DFT results

| Crystal | Space group | Theory | C33 [GPa] | C44 [GPa] | VRH Poisson's ratio | Polycrystalline longitudinal sound velocity [km s⁻¹] | Shear sound speed (polycrystalline) [km s⁻¹] | Debye temperature from elastic constants [K] |
|---|---|---|---|---|---|---|---|---|
| Ti3C2P | P63/mmc, no. 194 | PBEsol | 386.9 | 194.8 | 0.251 | 9.041 | 5.211 | 764.5 |
| InZnTi4O2 | P-6m2, no. 187 | HSE06 | 262.6 | 87.57 | 0.271 | 6.526 | 3.661 | 509.8 |